Computed values

Within DFT-LDA, WC-type tungsten mononitride is found to have a density of states within about 0.2 eV of the Fermi level of 0.478 states/eV per atom and a mean Fermi velocity of 7.480 10⁵ m/s.

hcp elemental magnesium (+4.5% biaxial strain parallel to (10-10), zero out-of-plane strain) was studied in DFT (PBE), where its density of states within about 0.2 eV of the Fermi level equals 0.441 states/eV per atom, its Drude plasma energy (mean over directions) equals 7.963 eV, its resistivity times mean free path, ρλ (mean over directions) equals 9.505 10⁻¹⁶ Ω m² and its mean in-plane stress, positive in tension equals 2.812 GPa.

Within LDA (VWN), Ti<sub>3</sub>BPb [Pm-3m] is found to have a density of states within about 0.2 eV of the Fermi level of 0.762 states/eV per atom.

WRhCo<sub>2</sub> [P4/mmm] was studied in WC, where its density of states within about 0.2 eV of the Fermi level equals 0.761 states/eV per atom, its mean Fermi velocity equals 2.718 10⁵ m/s, its spin polarisation near the Fermi level equals -2.38 % and its largest spin moment on one atom equals 0.223 μB.

Within DFT (PBEsol), silver subfluoride (Ag<sub>2</sub>F) [P-3m1] (uniaxial strain ∥ [1-100]: +1%) is found to have a density of states within about 0.2 eV of the Fermi level of 0.124 states/eV per atom, a Drude plasma energy (mean over directions) of 4.701 eV, a resistivity times mean free path, ρλ (mean over directions) of 22.70 10⁻¹⁶ Ω m², an energy relative to the unstrained cell of 0.321 meV/atom and a uniaxial stress, positive in tension of 0.699 GPa.

Within DFT (PBEsol), NbIr [Pmma] (in the unit cell of WIr) is found to have a density of states within about 0.2 eV of the Fermi level of 0.899 states/eV per atom, a Drude plasma energy (mean over directions) of 6.861 eV and a resistivity times mean free path, ρλ (mean over directions) of 6.475 10⁻¹⁶ Ω m².

Within PW91, Ti<sub>2</sub>AlN MAX phase (under an applied pressure of 10 GPa) is found to have a density of states within about 0.2 eV of the Fermi level of 0.446 states/eV per atom.

WMoN [I-4m2] was studied in DFT (PBEsol), where its density of states within about 0.2 eV of the Fermi level equals 0.642 states/eV per atom, its Drude plasma energy (mean over directions) equals 5.287 eV, its Drude plasma energy (in the basal plane) equals 5.606 eV, its Drude plasma energy (along c) equals 4.584 eV, its resistivity times mean free path, ρλ (mean over directions) equals 8.085 10⁻¹⁶ Ω m² and its resistivity times mean free path, ρλ (in the basal plane) equals 7.268 10⁻¹⁶ Ω m².

Within revTPSS, δ′-LiAl<sub>3</sub> [Pm-3m] (in the unit cell of ScAl<sub>3</sub>) is found to have a density of states within about 0.2 eV of the Fermi level of 0.334 states/eV per atom and a mean Fermi velocity of 11.52 10⁵ m/s.

diplatinum silicide (Pt<sub>2</sub>Si) [I4/mmm] (sheared by +3.38% between the [100] and [001] axes) was studied in DFT (PBEsol), where its density of states within about 0.2 eV of the Fermi level equals 0.250 states/eV per atom, its mean Fermi velocity equals 10.43 10⁵ m/s, its Drude plasma energy (mean over directions) equals 7.253 eV, its resistivity times mean free path, ρλ (mean over directions) equals 10.74 10⁻¹⁶ Ω m², its energy relative to the unstrained cell equals 3.719 meV/atom and its shear stress equals 2.229 GPa.

Within DFT (PBE), L11 PtCu [R-3m] (at 6 GPa) is found to have a density of states within about 0.2 eV of the Fermi level of 0.416 states/eV per atom and a mean Fermi velocity of 7.549 10⁵ m/s.

Within r2SCAN meta-GGA, beryllium (Be) [P6<sub>3</sub>/mmc] (under an applied pressure of 10 GPa) is found to have a density of states within about 0.2 eV of the Fermi level of 0.053 states/eV per atom, a Drude plasma energy (mean over directions) of 6.033 eV, a Drude plasma energy (in the basal plane) of 6.485 eV, a Drude plasma energy (along c) of 5.009 eV, a resistivity times mean free path, ρλ (mean over directions) of 18.54 10⁻¹⁶ Ω m² and a resistivity times mean free path, ρλ (in the basal plane) of 16.41 10⁻¹⁶ Ω m².

Within AM05+SOC, CsCl-type MgLa (uniaxial strain ∥ [001]: +2%) is found to have a density of states within about 0.2 eV of the Fermi level of 1.004 states/eV per atom and a mean Fermi velocity of 3.629 10⁵ m/s.

Within DFT (PBEsol), SbBN<sub>2</sub> [P-4m2] is found to have a density of states within about 0.2 eV of the Fermi level of 0.583 states/eV per atom and a mean Fermi velocity of 3.916 10⁵ m/s.

KCuP [P6<sub>3</sub>/mmc] was studied in r2SCAN meta-GGA, where its density of states within about 0.2 eV of the Fermi level equals 0.620 states/eV per atom.

WGeC<sub>2</sub> [P-4m2] was studied in DFT (PBEsol), where its density of states within about 0.2 eV of the Fermi level equals 0.485 states/eV per atom, its mean Fermi velocity equals 5.499 10⁵ m/s, its shear modulus (Hill average) equals 74.82 GPa, its Young's modulus (Hill average) equals 198.0 GPa, its elastic constant C11 equals 292.9 GPa and its elastic constant C12 equals 98.10 GPa.